{"formula": "nitrogen substituting for oxygen near the interface of amorphous Al2O3 on amorphous In3GaZn2O8", "case": "6.9 Å from interface 1 on the amorphous In3GaZn2O8 side", "xc": "HISS", "remark": "one site in one model; a metastable level in HSE06; the same calculation in HSE06 missed its lab check", "(0/-1) charge transition level above the VBM of amorphous In3GaZn2O8 [eV]": 1.60}